Computed values

DFT (PBEsol) gives Sn<sub>2</sub>Pb<sub>3</sub>S<sub>2</sub>Te<sub>3</sub> (Cm) a mean distance from the Pb site to its first shell of neighbours of 3.130 Å.

r2SCAN meta-GGA predicts that GePb<sub>4</sub>C (Cm) has a mean distance from the Pb site to its first shell of neighbours of 2.880 Å.